Computed values

hafnium zirconium oxide (HfZrO4) (P2_1/c, monoclinic) by revTPSS (remark: doubtful: it includes the strain energy of another functional's geometry) -> ΔE relative to R-3m 11.19 meV atom⁻¹